Crystal  Symmetry  Theory  Static εr
CdISbSe₂  R3m  DFT (r2SCAN)  64
KP₂S₆Sb  P2₁  r2SCAN+rVV10  18